HfNi5 (F-43m): calculated and measured properties

Lattice constant a. Calculations give 6.619 Å with r2SCAN, 6.579 Å with PBEsol, 6.676 Å with PBE and 6.516 Å with LDA. Experiment gives 6.69 Å (fcc).